Computed values

MgPb3S4(10-10) (R-3m), t_film = 3.5 Å
functional: DFT (PBEsol)
electron affinity (EA): 4.17 eV

HfN(11-20) (P63/mmc), t_film = 7.9 Å
functional: DFT (PBEsol)
work function φ: 3.63 eV
expt.: HfN (Fm-3m): work function = 3.7 eV

Hf4Co7Ge6 (Im-3m), platinum on the germanium site (PtGe), substituted fraction x = 1/12
functional: r2SCAN meta-GGA
substitution energy: 0.61 eV

Nb2CuSn (P4/mmm), neutral vacancy on the copper sublattice (VCu), 32-atom supercell
functional: HSE06 hybrid DFT
density of electronic states g(E) within roughly 0.4 eV on either side of the Fermi level: 0.396 states/eV per atom

PdWP2 (P63/mmc), (10-10) surface, 11.8 Å film
functional: HSE06 hybrid DFT
calculated bandgap energy: 0.00 eV

Pb2CdS3 (Imm2), selenium on the sulfur site (SeS) (4-fold site), substituted fraction x = 1/15
functional: DFT (PBEsol)
substitution energy: 0.11 eV

BaGa4Al3 (P4/mmm), tin on the aluminum site (SnAl) (8-fold site), substituted fraction x = 1/12
functional: r2SCAN+SOC
density of electronic states g(E) within roughly 0.4 eV on either side of the Fermi level: 0.266 states/eV per atom

MgMnBi2S4Br2 (C2/m), neutral bromine antisite on the sulfur site (BrS) (3-fold site), 30-atom supercell
functional: PBEsol+DMFT
remark: not the ground state
largest persistent d-electron local moment in the paramagnet: 4.804 μB
largest unscreened (instantaneous) d-shell local moment: 4.825 μB

C16N8H48Br3Cl (P1)
functional: HSE06 hybrid DFT
remark: doubtful: it includes the strain energy of another functional's geometry
energy of mixing ΔE_mix (reference states: C4N2H12Br and C4N2H12Cl, both in space group P21/c): 0.176 meV/atom

Pb4SnSe5 (C2/m)
functional: HSE06 hybrid DFT
calculated bandgap energy: 0.52 eV

Ra2IrNiO6 (Fm-3m), neutral nickel self-interstitial (Ni(i)), 30-atom supercell
functional: r2SCAN meta-GGA
largest displacement of a host atom: 0.443 Å

Li2HgBr4 (P-42m), antimony on the mercury site (SbHg), substituted fraction x = 1/4
functional: DFT (PBEsol)
net spin magnetic moment per cell: 0.926 μB
highest spin moment of any atom: 0.265 μB

CsMnBiCl6(11-20) (P312), t_film = 13.7 Å
functional: AM05
ionization potential: 5.69 eV

Co5Pd4Ni (P3m1), platinum on the cobalt site (PtCo) (site 3 of 5), 20% Pt-doped
functional: r2SCAN meta-GGA
length of lattice vector a: 2.670 Å
c-axis lattice parameter: 21.30 Å
average distance from the impurity site to the 12 nearest atoms: 2.718 Å
volume change per atom: 3.969 %

LaAgZn2(001) (Pnma), t_film = 5.1 Å
functional: r2SCAN meta-GGA
surface energy γ: 0.98 J/m²

Ca3Au4Sn (R-3m), neutral vacancy on the calcium sublattice (VCa) (8-fold site), 32-atom supercell
functional: r2SCAN+SOC
density of electronic states g(E) within roughly 0.4 eV on either side of the Fermi level: 0.363 states/eV per atom